Simulation summary

[r2SCAN+rVV10] low-cristobalite SiO2(101) carrying 4.9 single (Q³) SiOH groups per 100 Å², reaction O-H* + Si(OMe)4 → O-Si(OMe)3* + MeOH (first ligand exchange), slab area 1.63 nm² per cell: top of the slab's occupied states referenced to vacuum before the step = -8.31 eV, slab LUMO energy relative to vacuum before the reaction step = -1.60 eV, change in outward electric dipole moment per cell on forming the activated complex from the unreacted surface = 0.87 e Å
[r2SCAN+rVV10//rev-vdW-DF2] RuO4 on Ru(10-15) with 14.8 preadsorbed H atoms per nm², cell cross-section 1.35 nm^2 (remark: the same calculation in rev-vdW-DF2 missed its lab check on clean surfaces; the layer rearranges into a higher form than its reference, and a lower one may exist; the layer has a lower arrangement that the search missed): adsorption energy, with more negative values meaning stronger binding = -5.40 eV
[r2SCAN] wurtzite AlN [P63mc], B on Al's site next to Ge on Al's site, charge +1, atom: B with 4 N at 1.64 to 1.78 Å, part of the defect: ground-state q_Bader(B) = 2.16 e
[HSE06] GaN, (Ca_Ga + As_N) complex, charge 0, spin 1/2, about C3v symmetry, nucleus: N with 4 Ga at 1.94 to 1.97 Å, 3.18 Å from the atom with the most spin, mean of 3 alike: PAW-sphere p spin population of the atom = 0.041 electrons
[HSE06 on r2SCAN geometries] non-crystalline In-Zn oxide of metal composition In:Zn = 1:2, Zn atom (bonded to 4 O; 2.46 Å from the defect) at interstitial H (charge +1; as a hydroxyl; nearest metals Zn at 2.5 Å, Zn at 2.5 Å, Zn at 2.7 Å, Zn at 2.7 Å and In at 2.8 Å) (remark: such values missed their lab check; a learned potential made the glass): zinc-67 quadrupolar coupling C_Q = 17.0 MHz
[RPBE] single silver adatom on copper (111) subjected to 1.5% in-plane biaxial compression (remark: not checked against measurements): Ea for hopping along the fast-diffusion direction = 0.033 eV
[PBEsol] polar orthorhombic (Pca21) ZrO2 with Gd on 12.5% of the cation sites and compensating vacancies on 3.12% of the O sites, (001) layer under equibiaxial strain of +2%, one Zr28Gd4O62 special quasi-random cell, domain-wall-free switching with interchange of spacer and polar sublayers (remark: not checked against measurements; a more distorted form of the stress-free polar phase is lower): polarization switching barrier = 21.3 meV per formula unit, reaction energy of polarization switching, E_final − E_initial, without dopant rearrangement = 18.6 meV per formula unit, Ps along c (ΔP/2) = 37.9 μC cm⁻²
[r2SCAN on HSE06 geometries] corundum (Al2O3), (Hf_Al + Ge_Al) complex, charge +1, spin 1/2, about C3 symmetry, nucleus: Al with 6 O at 1.83 to 2.05 Å, 2.92 Å from the atom with the most spin, mean of 3 alike (remark: this charge is never the stable one): net spin within the atom's Voronoi cell = -0.001 electrons
[TASK on r2SCAN geometries] SnO2 (P42/mnm) with Se on 1.04% of the O sites (5.7×10²⁰ cm⁻³), periodic array of neutral dopants, at the undoped r2SCAN lattice, site symmetry m, no spin-orbit coupling (remark: not checked against measurements; another form is close in energy, and other methods may prefer it; other states lie between the host-like edges): calculated Eg between filled and empty bands (doped supercell, sampled k-points) = 2.028 eV
[ωB97M-V//r2SCAN+rVV10] fluorinated m-ZrO2(-111) with 18.0 F/nm², reaction Zr* + 4 F* + 2 SiH4(g) → Zr vacancy + ZrH2F2(g) + 2 SiH3F(g) at a top Zr atom (originally bonded to 6 F; already out on the surface, 6.4 Å from its lattice site), reconstructed surface, 1.33 nm² cell (remark: r2SCAN+rVV10 missed its lab check on which materials etch; the surface has many rebuilt forms, and lower ones may exist; the surface is metastable, as it has a lower form): energy change of the overall reaction per etched atom = 4.69 eV
[r2SCAN] NiAl [Pm-3m], Sc_Al (remark: not checked against measurements): dissolution energy of Sc with elemental bulk Sc and Al as reference states = 0.64 eV
[HSE06 ΔSCF] amorphous Hf0.5Zr0.5O2 film on amorphous SiO2, O atom (bonded to 3 Hf at 2.04 to 2.14 Å; 2.1 Å from the defect's centre; 4.3 Å into the amorphous Hf0.5Zr0.5O2 from the interface) at interstitial H (charge +2; spin moment 1 μB; 5.0 Å into the amorphous Hf0.5Zr0.5O2 from the interface) in a stack (remark: atoms' shifts narrowly missed their lab check; one small model of the interface; the mean of any spin-split line): oxygen 1s binding energy minus its average over the interior of the amorphous Hf0.5Zr0.5O2 lacking the defect = 0.12 eV
[HSE06] monoclinic HfO2, (H_i + Sc_Hf) complex, charge -1, spin 1/2, about C1 symmetry, nucleus: Hf with 7 O at 2.08 to 2.24 Å, 3.34 Å from the atom with the most spin (remark: hardly checked against measurements for such a metal; this charge is never the stable one; the orbital term is left out, and may be large; the isotropic part lacks core polarization): isotropic component of the ¹⁷⁷Hf hyperfine tensor = -13.6 MHz, ¹⁷⁷Hf dipolar HFC A_dip (A∥ = A_iso + 2A_dip) = 4.54 MHz
[RPBE on r2SCAN geometries] Pt interstitial in a-W2C, largest-void insertion with ionic relaxation, mean of the per-site values (remark: the same calculation in r2SCAN missed its lab check; a learned potential made the glass; an estimate, as the glass settled further at some sites; single hops understate the barrier to diffusion): dissolution energy at the saddle point of the lowest-barrier hop, relative to bulk Pt = 2.87 eV
[r2SCAN+rVV10 on rescaled rev-vdW-DF2 geometries] interstitial nitrogen just below the molybdenum (100) surface, nitrogen overlayer of 5.0 atoms/nm² (4 per cell), most loosely bound atom at its most stable interstitial site 2.15–4.3 Å deep, others left adsorbed (remark: the same calculation in rev-vdW-DF2 missed its lab check on pure metals): ΔE relative to on-surface N = 2.08 eV
[rev-vdW-DF2] scission of surface-bound SiHCH2CHCH2 into surface-bound CH2CHCH2 and SiH on the Co/Si termination of CoSi2(110): breaking C-Si bond distance at the TS = 2.80 Å, magnitude of the TS imaginary frequency with the slab atoms held fixed = 161 cm^-1, net Bader charge on the adsorbate in the activated complex = -0.37 e, zero-point energy correction to the forward activation energy = -0.05 eV
[RPBE//rev-vdW-DF2] *RuCl4 + *AlCl2 → *AlCl3 + *RuCl3 on the mixed Al/Ru-terminated RuAl(110) surface (remark: close to its periodic image, so may depend on the cell's size; the saddle is only one stage's, and another may be higher; DFT didn't follow the whole path): activation energy relative to the separately adsorbed reactants = 0.97 eV
[HSE06] YAl3N4 [Cm], Ag_Y, ordered alloy (remark: less sure for a partly filled d or f shell; the host's gap may be too narrow): trap level Et − Ev (2+/0) = 1.03 eV, trap depth Ec − Et (2+/0) = 2.70 eV, trap level Et − Ev (0/-) = 1.41 eV, trap depth Ec − Et (0/-) = 2.32 eV, trap level Et − Ev (-/2-) = 2.11 eV, trap depth Ec − Et (-/2-) = 1.62 eV
[HSE06 on HSE06+D3(BJ) geometries] single-layer MoS2 with an amorphous SiO2 overlayer, Mo atom (bonded to 5 S at 2.35 to 2.39 Å; 2.4 Å from the defect's centre; 3.0 Å into the monolayer MoS2 from the other interface) at an S vacancy (charge -1; spin moment 1 μB; 1.5 Å into the monolayer MoS2 from the interface) in a stack (remark: one small model of the interface; includes a wider rearrangement of the stack; atoms move off their sites): IAO-derived net atomic charge q(Mo) in the ground state = 0.34 e
[PBEsol on r2SCAN geometries] an extra W atom in hydrogenated amorphous silicon nitride (SiN:H) with 20% H, Fermi level at mid-gap (remark: not checked against measurements; the glass is a bond-switching model; no lower charge was tried): q of the most stable charge state = 0.00 e
[r2SCAN] Be [P63/mmc], in shear on (10-10) along [-12-10], other stresses relaxed: stiffness of the softest long-wavelength acoustic mode at a shear strain of 14% = 17.9 GPa
[HSE06] Si vacancy near the SiO2/4H-SiC(1-100) interface, 1.9 Å past interface 1 into 4H-SiC, position bonded to 4 carbon atoms (remark: one site in one model; the defect moves or rebonds away from this site; its rebonding leaves an atom further out short of a bond; this method missed its lab check): E_opt(+2 → +1) above EV of 4H-SiC = 1.50 eV, Franck-Condon relaxation energy in charge state +1 after the vertical transition from +2 = 0.41 eV, E_opt(+1 → +2) above EV of 4H-SiC = 0.64 eV, Franck-Condon relaxation energy in charge state +2 after the vertical transition from +1 = 0.45 eV, mass-weighted displacement ΔQ between charge states +2 and +1 = 1.0 amu^½ Å
[PBEsol] the Si vacancy on Si-terminated C11b WSi2(001), ideal cut, lowest-energy termination (remark: not checked against measurements; this ideal face wouldn't be stable in equilibrium; may not be converged with the cell's size): effective formation energy at 300 °C relative to the stoichiometric bulk crystal = 0.19 eV
[r2SCAN+rVV10] acetylacetone (enol) adsorbed on fluorinated MgO(111), with 13.1 bridging F per nm², non-dissociative adsorption, θ = 1.09 nm⁻²: minimum nonbonded O(ads)···Mg(surf) distance = 3.55 Å
[LC-ωPBE-D3(BJ)/SMD//B3LYP-D4] aqueous-phase scission of the silicon–oxygen bond in Si(OH)2F-OSiH3 (a molecular model for SiO2) by HF, 1 explicit waters beyond the reactants, c(etchant) = 1 mol/L, associative (remark: this method missed its lab check): overall free-energy barrier ΔG‡ (25 °C, largest climb from the reactants or any earlier minimum) = 60.1 kJ mol⁻¹, decadic logarithm of the Eyring–Polanyi rate per bond in s⁻¹ at 25 °C with etchant at 1 mol dm⁻³ = 2.3
[HSE06] O interstitial near the amorphous HfO2/amorphous In2O3 interface, a-In2O3 side, 2.3 Å from interface 2, nearest neighbors 1 In and 1 O (q = +2), 3 In (q = -2) (remark: one site in one model; one charge is only metastable; the glass itself may hold the carrier; the defect moves or rebonds away from this site; not converged with the cell's size; its depth differs with its charge; this method missed its lab check; includes rebonding): mass-weighted displacement ΔQ between charge states 0 and -1 = 19.0 amu^½ Å
[r2SCAN+rVV10] freestanding (111)-oriented ZrO2 thin film 6 cation layers thick, cut from the ferroelectric orthorhombic Pca2_1 phase, polar axis c, with 1 × (OH⁻ added on the positive face and H⁺ added on the negative face), doped with 2 N for O and 1 O vacancy per 46 Å² cell, dopants in the outermost cation layer at the polarization's positive face (remark: not checked against measurements; includes a lasting rearrangement of the host): nitrogen doping energy ΔE for film + NH3 → doped film + H2O = 2.151 eV per N
[r2SCAN+rVV10] polar orthorhombic (Pca21) Hf0.75Zr0.25O2 with Si on 6.25% of the cation sites, stress-free, one quasi-random Hf23Zr7Si2O64 cell, uniform polarization reversal through the tetragonal structure (remark: the tetragonal structure is distorted): volume per cation at the transition state = 33.39 Å³, calculated bandgap (at the transition state) = 4.8 eV
[DD-PBE0 on r2SCAN geometries] interstitial Ta atom in fluorinated silicate glass (SiOF) containing 7% F, q = +1, cell-to-cell mean (remark: not checked against measurements; the glass is a bond-switching model; a saddle is unconfirmed; a lower path may be missing; an electronic state is unsure): Em (10 Å, from lowest-energy site) = 3.88 eV
[DD-r2SCAN] zinc-blende SiC, C_i, total magnetic moment 0 μB for q = +2 and 1 μB for q = +1 (remark: a lower electronic state was found; from an extrapolated curve; such barriers missed their lab check, and real ones can be far lower): classical thermal barrier for electron capture from the 1D configuration-coordinate model, starting charge state +2 = 0.32 eV
[r2SCAN] amorphous InGaZnO4 of low density (5.24 g/cm³), O atom (bonded to 2 In and 2 Zn; 2.70 Å from the defect) at an O vacancy with one H 3.9 Å away (charge -1; as H on metal; the missing O was bonded to 2 In and 1 Ga; the metals nearest to the vacant site are In at 1.6 Å, In at 2.0 Å, In at 2.9 Å, In at 3.5 Å and Ga at 3.5 Å) (remark: such values missed their lab check; a learned potential made the glass; metals trap two of the electrons, and in HSE06 such forms are almost never as stable as charge +1): nuclear quadrupole coupling constant C_Q of ¹⁷O = -2.34 MHz, EFG asymmetry parameter η = 0.55
[optB86b-vdW on r2SCAN geometries] RhSi [Pnma], Ni on Si's site, rich limits set by the pure elements or spontaneous vacancies, ignoring other compounds (remark: not checked against measurements): dissolution energy of Ni from bulk Ni (Rh-rich) = 1.11 eV, dissolution energy of Ni from bulk Ni (Si-rich) = 2.68 eV